{"formula": "ruthenium monosilicide", "sg": "Pm3̄m", "case": "Nbᵢ diffusion", "xc": "RPBE on r2SCAN geometries", "remark": "not checked against measurements", "relative energy of the true interstitial configuration, referenced to the most stable configuration with the atom on a host site [eV]": 1.56}
{"formula": "palladium silicide", "sg": "P6̄2m", "case": "Irᵢ diffusion", "xc": "RPBE on r2SCAN geometries", "remark": "not checked against measurements", "relative energy of the true interstitial configuration, referenced to the most stable configuration with the atom on a host site [eV]": 0.28}